{"formula": "In2Ga3PAs4", "sg": "Cm, no. 8", "case": "neutral As vacancy defect (Vac_As) (next to 2 Ga and 2 In), 30-atom cell, chemical potentials of the pure elements", "xc": "HSE06", "remark": "doubtful: it includes the strain energy of another functional's geometry", "formation energy E_f [eV]": 3.03}
{"formula": "Au6Ag5Cu", "sg": "Immm, no. 71", "case": "neutral Au vacancy defect (Vac_Au) (next to 6 Ag, 4 Au and 2 Cu), 36-atom cell, chemical potentials of the pure elements", "xc": "PBEsol", "formation energy E_f [eV]": 1.14}
{"formula": "Hf2TiMo3N6", "sg": "P1, no. 1", "case": "neutral Ti on the Mo site (Ti_Mo) (site 2 of 3), 36-atom cell, chemical potentials of the pure elements", "xc": "HSE06", "remark": "doubtful: it includes the strain energy of another functional's geometry", "formation energy E_f [eV]": -2.27}
{"formula": "WMo2VSe8", "sg": "Pmm2, no. 25", "case": "neutral native W interstitial (W_i), 24-atom cell, chemical potentials of the pure elements", "xc": "r²SCAN+rVV10", "remark": "doubtful: it includes the strain energy of another functional's geometry", "formation energy E_f [eV]": 3.76}